Simulation summary

formula  symmetry  theory  result
RbLaPbF6 (rubidium lanthanum lead fluoride)  P3  r²SCAN  static dielectric constant κ 21.7
B2BaO6SrZn  Cm  r2SCAN+D3(BJ)  lowest zone-centre optic mode frequency (negative when imaginary) 97.23 cm-1; average high-frequency dielectric constant 3.318; zero-frequency electronic refractive index (directional average) 1.821